First-principles data

When an O atom (bonded to 2 Ga and 1 Zn; 3.60 Å from the defect) at interstitial H (charge -1; as a hydroxyl; nearest metals Ga at 2.4 Å, Zn at 2.7 Å, Ga at 2.8 Å, Ga at 3.0 Å and Ga at 3.0 Å) in amorphous Ga-Zn oxide (Ga:Zn = 2:1) is calculated with r²SCAN (remark: not checked against measurements; a learned potential made the glass; metals trap two of the electrons; without the cell's charged background, about 0.2 eV higher per unit of positive charge; with the core hole its sign may differ), the initial-state oxygen 1s core-electron binding energy minus its mean value in the film without defects is 0.19 eV and the O 1s BE shift (initial state only, same atom, defective minus pristine) is -0.06 eV.
We ran r²SCAN on an O atom (bonded to 1 Ga and 2 Zn; 2.62 Å from the defect) at an O vacancy with one H 3.8 Å away (charge -1; as H on metal; the missing O was bonded to 2 Ga and 1 Zn; the metals nearest to the vacant site are Zn at 1.7 Å, Ga at 1.8 Å, Zn at 2.1 Å, Zn at 2.4 Å and Zn at 2.8 Å) in amorphous oxide of Ga and Zn in the atomic ratio 1:2 (remark: not checked against measurements; a learned potential made the glass; metals trap two of the electrons, and in HSE06 such forms are almost never as stable as charge +1; without the cell's charged background, about 0.2 eV higher per unit of positive charge; with the core hole its sign may differ) and found that its initial-state oxygen 1s core-electron binding energy minus its mean value in the film without defects is -0.34 eV and its O 1s BE shift (initial state only, same atom, defective minus pristine) is -0.16 eV.
We ran r²SCAN on an O atom (bonded to 1 In and 2 Ga; 2.72 Å from the defect) at interstitial H (charge -1; as H on metal; nearest metals Ga at 1.6 Å, Ga at 2.2 Å, Ga at 2.6 Å, In at 2.8 Å and Ga at 3.1 Å) in amorphous oxide of In and Ga in the atomic ratio 1:2 (remark: not checked against measurements; a learned potential made the glass; usually not the lowest form at this charge; without the cell's charged background, about 0.2 eV higher per unit of positive charge; with the core hole its sign may differ) and found that its initial-state oxygen 1s core-electron binding energy minus its mean value in the film without defects is -0.66 eV and its O 1s BE shift (initial state only, same atom, defective minus pristine) is 0.20 eV.
We ran r²SCAN on an O atom (bonded to 2 Ga and 2 Zn; to 2 Ga and 1 Zn without the defect; 2.56 Å from the defect) at an O vacancy holding one H (charge -1; as H on metal; the missing O was bonded to 2 Ga and 1 Zn; nearest metals Ga at 1.4 Å, Ga at 1.8 Å, Zn at 2.8 Å, Ga at 3.2 Å and Ga at 3.3 Å) in amorphous oxide of Ga and Zn in the atomic ratio 5:1 (remark: not checked against measurements; a learned potential made the glass; metals trap two of the electrons; without the cell's charged background, about 0.2 eV higher per unit of positive charge; with the core hole its sign may differ) and found that its initial-state oxygen 1s core-electron binding energy minus its mean value in the film without defects is 0.16 eV and its O 1s BE shift (initial state only, same atom, defective minus pristine) is 0.43 eV.
We ran r²SCAN on an O atom (bonded to 2 In and 1 Ga; 2.88 Å from the defect) at an O vacancy with one H 2.2 Å away (charge -1; as H on metal; the missing O was bonded to 2 In and 1 Ga; the metals nearest to the vacant site are In at 1.4 Å, In at 1.9 Å, Ga at 2.9 Å, Zn at 3.0 Å and Ga at 3.1 Å) in underdense amorphous InGaZnO₄ of density 5.53 g/cm³ (remark: not checked against measurements; a learned potential made the glass; it may ionize in a larger cell; metals trap two of the electrons, and in HSE06 such forms are almost never as stable as charge +1; without the cell's charged background, about 0.2 eV higher per unit of positive charge; with the core hole its sign may differ) and found that its initial-state oxygen 1s core-electron binding energy minus its mean value in the film without defects is -0.59 eV and its O 1s BE shift (initial state only, same atom, defective minus pristine) is -0.14 eV.
When an O atom (bonded to 2 In and 2 Zn; 2.80 Å from the defect) at an O vacancy holding two H (charge +2; as one H on metal and a hydroxyl; the missing O was bonded to 1 In and 3 Zn; nearest metals Zn at 1.9 Å, Zn at 2.0 Å, In at 2.2 Å, Zn at 2.2 Å and Zn at 2.8 Å) in amorphous oxide of In and Zn in the atomic ratio 1:2 is calculated with r²SCAN (remark: not checked against measurements; a learned potential made the glass; without the cell's charged background, about 0.2 eV higher per unit of positive charge; with the core hole its sign may differ), the initial-state oxygen 1s core-electron binding energy minus its mean value in the film without defects is 0.16 eV and the O 1s BE shift (initial state only, same atom, defective minus pristine) is 0.03 eV.
When an O atom (bonded to 4 Zn; 2.87 Å from the defect) at an O vacancy holding two H (charge +2; as one H on metal and a hydroxyl; the missing O was bonded to 1 Ga and 3 Zn; nearest metals Zn at 1.9 Å, Zn at 2.0 Å, Zn at 2.3 Å, Ga at 3.1 Å and Zn at 3.4 Å) in In-Ga-Zn oxide (amorphous, 2:1:3 metal atomic ratio) is calculated with r²SCAN (remark: not checked against measurements; a learned potential made the glass; without the cell's charged background, about 0.2 eV higher per unit of positive charge; with the core hole its sign may differ), the initial-state oxygen 1s core-electron binding energy minus its mean value in the film without defects is 0.22 eV and the O 1s BE shift (initial state only, same atom, defective minus pristine) is 0.12 eV.
We ran r²SCAN on an O atom (bonded to 1 In and 2 Ga; 2.59 Å from the defect) at an O vacancy holding two H (charge 0; as two H on metals; the missing O was bonded to 1 In and 2 Ga; nearest metals Ga at 1.8 Å, In at 2.2 Å, Ga at 2.4 Å, Ga at 3.4 Å and Ga at 3.8 Å) in amorphous In-Ga-Zn oxide (In:Ga:Zn = 2:3:1) (remark: not checked against measurements; a learned potential made the glass; with the core hole its sign may differ) and found that its initial-state oxygen 1s core-electron binding energy minus its mean value in the film without defects is 0.02 eV and its O 1s BE shift (initial state only, same atom, defective minus pristine) is -0.12 eV.